Formula, Space group, System, Theory, Remark, Mean electron effective mass [electron masses]
AlYN₂, P3m1, -, GGA-PBEsol, -, 0.31
m-zirconium oxide, -, "-4.5% biaxial strain parallel to (001), zero out-of-plane strain", vdW-DF-cx, -, 1.22
ZnCdSe₂, P-4m2, -, GGA-PBE, -, 0.07
fluorite-type barium dichloride, -, -, LDA, doubtful, 0.85